DFT results

Formula, Symmetry, Method, DOS near E_F (about ±0.4 eV) [states/eV per atom]
Ta2NbB6, No. 162, DFT (LDA), 0.322